SOGGA predicts that Cu_{Si} in thortveitite (O7Sc2Si2) [#12] (16.7% Cu-doped) has a net spin moment of the cell of 3 μB and a largest spin moment on one atom of 1.039 μB.
DFT-PBEsol predicts that a neutral Pu vacancy in PuO [R-3m] (28-atom cell) has a net spin moment of the cell of 4.885 μB and a largest spin moment on one atom of 4.199 μB.
r2SCAN+D3(BJ) predicts that Nb_{Hf} (site 1 of 2) in Hf3S8Sn [#10] (1 out of 6) has a net spin moment of the cell of 1 μB and a largest spin moment on one atom of 0.481 μB.
DFT (LDA) gives Ag substituting for Zn in Mg5ZnO6 [P4/mmm] (1 in 4) (remark: doubtful) a net spin moment of the cell of 0.252 μB and a largest spin moment on one atom of 0.097 μB.
SCAN+rVV10 predicts that Pt_{Ir} in FeGaIrTi [#216] (1 out of 8) has a net spin moment of the cell of 1.001 μB and a largest spin moment on one atom of 0.597 μB.
EV93 gives Si_{B} (site 1 of 2) in β-B4MnO7 (1 out of 16) a net spin moment of the cell of 19 μB and a largest spin moment on one atom of 4.352 μB.
r2SCAN+rVV10 predicts that a neutral Al vacancy in In2Al2NP3 [Pmm2] (32-atom cell) (remark: doubtful: the moment doesn't fit the electron count, so bands are partly filled on this k-mesh) has a net spin moment of the cell of 2.554 μB and a largest spin moment on one atom of 0.382 μB.
DFT (LDA) gives Se substituting for Cl (site 2 of 2) in Ti2HgCl4 [P-1] (1 in 16) (remark: doubtful: a missing or small moment may come from starting with too little spin, or none) a net spin moment of the cell of 0.000 μB and a largest spin moment on one atom of 0.000 μB.
r2SCAN-L gives neutral Va_{Zn} (site 2 of 3) in O6Sc2Zn3 [#160] (44-atom supercell) a net spin moment of the cell of 1.999 μB and a largest spin moment on one atom of 0.444 μB.
DFT-PBEsol gives Ru_{Co} in CoNb2Ni3 [#194] (1 out of 6) (remark: doubtful) a net spin moment of the cell of 2.868 μB.
DFT-r2SCAN gives neutral Va_{As} (site 4 of 5) in As4GaIn3 [#115] (32-atom supercell) (remark: doubtful) a net spin moment of the cell of 0.481 μB and a largest spin moment on one atom of 0.051 μB.
mBEEF gives Si_{N} in H3NO6Sr2 [#189] (25% Si-doped) a net spin moment of the cell of 1 μB and a largest spin moment on one atom of 0.093 μB.
PBEsol+SOC gives Ga_{Ge} in spinel Cu2GeO4 (1 out of 4) (remark: doubtful) a net spin moment of the cell of 0.002 μB, a largest spin moment on one atom of 0.459 μB and a largest orbital moment on one atom, in size of 0.028 μB.
DFT-r2SCAN gives Ge_{P} (next to 4 Ga) in AlGa5P4Sb2 [#25] (1 out of 8) (remark: doubtful) a net spin moment of the cell of 0.333 μB and a largest spin moment on one atom of 0.053 μB.
DFT (LDA) gives neutral Va_{Na} (site 2 of 2) in BiBr6KNa2 [#146] (30-atom supercell) a net spin moment of the cell of 1 μB and a largest spin moment on one atom of 0.071 μB.
DFT-PBEsol predicts that Cd_{Li} (site 1 of 3) in Li5O6Re [#12] (1 out of 20) has a net spin moment of the cell of 1 μB and a largest spin moment on one atom of 0.200 μB.